According to r2SCAN+rVV10, the (10-13) surface of Zr2TlN in P63/mmc has a γ_surf of 1.76 J m⁻². At the DFT (PBEsol) level, GaInAs2 on Ga3InAs4 at +0.8% strain, cation first shows a magnitude of the barrier strain of 1.03 %.